DFT results

At the ωB97X-D3(BJ) level, gaseous ZrHCl (name: chlorohydridozirconium) shows a zero-point energy of 0.147 eV.